First-principles data

At the r²SCAN level, monoclinic MoHoSr2O6 [P2_1/c] (remark: 4f moments left out; the magnetic order is undecided) shows a magnetic moment per atom of 0.10 μB/atom.

At the r²SCAN level, cubic Ni7As [Fm-3m] shows a magnetic moment per atom of 0.49 μB/atom.

According to r²SCAN, orthorhombic CdSr3Li3 [Imm2] has a magnetic moment per atom of 0.00 μB/atom.

According to r2SCAN+rVV10, orthorhombic In3BiS6 [Pnma] has a magnetic moment per atom of 0.00 μB/atom.

According to r²SCAN, GaSi2P [R3m] has a magnetic moment per atom of 0.00 μB/atom.

At the HSE06 level, SmTiO3Cl [C2/m] (remark: 4f moments left out) shows a magnetic moment per atom of 0.00 μB/atom.

According to r²SCAN, SrGa2S4 [Cccm] has a magnetic moment per atom of 0.00 μB/atom.

According to rev-vdW-DF2, orthorhombic CClF3 [Cmc2_1] has a magnetic moment per atom of 0.00 μB/atom.